The (100) surface plane of gallium aluminum phosphide Ga2AlP3 (Imm2) (7.7 Å thick film) was studied in HSE06@PBE, where its ionization potential (IP) equals 5.97 eV. Within PBEsol, ordered Ge1.5Si1.5N4 (C2) (remark: doubtful) is found to have a directional harmonic mean hole mass ⟨1/mh*⟩⁻¹ of 1.372 mₑ.